We ran r2SCAN on cobalt pentlandite (Co$_9$S$_8$) and found that its colour CIELAB (L*) is 82, its colour CIELAB (a*) is -4, its colour CIELAB (b*) is 0.00 and its colour CIELAB (C*) is 4.

We ran r2SCAN on Mg3Ga5 (Cmcm) and found that its colour CIELAB (L*) is 87, its colour CIELAB (a*) is -1, its colour CIELAB (b*) is -2 and its colour CIELAB (C*) is 3.

We ran r2SCAN on Ag$_3$Al$_4$SnSr$_2$ (P$\bar{4}$m2) and found that its colour CIELAB (L*) is 80, its colour CIELAB (a*) is 1, its colour CIELAB (b*) is 3 and its colour CIELAB (C*) is 3.

We ran r2SCAN on MgCuAu4 (C2/m) and found that its colour CIELAB (L*) is 87, its colour CIELAB (a*) is 2, its colour CIELAB (b*) is 13 and its colour CIELAB (C*) is 13.

When Cu$_2$Y$_3$Zn (P4/mmm) is calculated with r2SCAN, the colour CIELAB (L*) is 72, the colour CIELAB (a*) is -2, the colour CIELAB (b*) is 7 and the colour CIELAB (C*) is 7.

When AgGa$_4$La$_2$Ni$_3$ (P$\bar{4}$m2) is calculated with r2SCAN, the colour CIELAB (L*) is 79, the colour CIELAB (a*) is 4, the colour CIELAB (b*) is 6 and the colour CIELAB (C*) is 7.

When Hf$_3$In$_2$S$_6$ (C2/m) is calculated with r2SCAN, the colour CIELAB (L*) is 56, the colour CIELAB (a*) is 6, the colour CIELAB (b*) is -13 and the colour CIELAB (C*) is 15.

When AlNb$_6$Sn (Pm$\bar{3}$) is calculated with r2SCAN, the colour CIELAB (L*) is 80, the colour CIELAB (a*) is 2, the colour CIELAB (b*) is 1 and the colour CIELAB (C*) is 2.